Calculated properties

orthorhombic BiIn3PAs3 (Amm2) | PET-MAD-S 1.6 (machine-learned potential) (remark: without LO-TO splitting) | highest optical phonon frequency at Γ 273 cm⁻¹
cubic Sr2PbSnO6 (Fm-3m), fixed Sr2TiSnO6 cell | rVV10 | calculated electronic band gap 1.4 eV